Calculated properties

monolayer of HfOI2 isostructural with NbOI2, after relaxation of an initially polar structure by r²SCAN+rVV10 (remark: not checked against measurements; it has no polar well) -> Hf–O distance, CN(Hf) = 6 1.98 Å, Hf–I distance, CN(Hf) = 6 2.91 Å
saddle point for the gas-phase Hf(CH3O)4 + PH3 → Hf(CH3O)3(PH2) + CH3OH protonolysis reaction, reaction path with 2S+1 = 1 by ωB97X-D3(BJ) -> r(Hf–O) for the bond being broken 2.13 Å, Mayer bond order of the breaking Hf–O bond 0.56, r(H–P) for the bond being broken 1.74 Å, Mayer bond order of the breaking H–P bond 0.50, Hf-P distance (forming bond) 2.97 Å, Mayer bond order of the forming Hf-P bond 0.41
second reaction intermediate of aqueous-phase cleavage of Hf(OH)F2-OHf(OH)3, a HfO2 cluster model, at the Hf-O bond by H2O2 with its O-O bond preserved, 3 further explicit waters, etchant at 1 mol/L, a path on which the metal first binds the new group; at this point: with the bond whole and a new group other than water on the metal by B3LYP-D4/C-PCM -> length of the Hf–O bond to the leaving group 2.177 Å
gas-phase reaction Hf(MeCp)2(CH3)2 + SiF(OH)(OSiH3)2 → Hf(OSiF(OSiH3)2)(MeCp)2(CH3) + CH4, second reactant: a molecular model of a silanol beside a fluoride; surface modeled: silica by ωB97X-D3(BJ) -> length of the newly formed Hf–O bond in the first product 1.99 Å, Mayer bond order (MBO) of the newly formed Hf–O bond in the first product 0.84, Hirshfeld stockholder charge on the first product's hafnium atom 0.58 e, new H–C bond length in the second product 1.10 Å, Mayer bond order of the second product's new hydrogen–carbon bond 1.00
first transition structure for scission of the Hf-O bond of Hf(OH)F2-OHf(OH)3, a molecular model of HfO2, by the F⁻ ion in water, 3 further explicit waters, etchant at 1 mol/L, a path on which the metal first binds the new group; at this point: Hf-F forms by B3LYP-D4/C-PCM -> length of the Hf–O bond to the leaving group 2.143 Å, imaginary frequency magnitude 88 cm⁻¹, Hf-F distance (forming bond) 3.372 Å, angle between the forming bond and the leaving-group bond 90 deg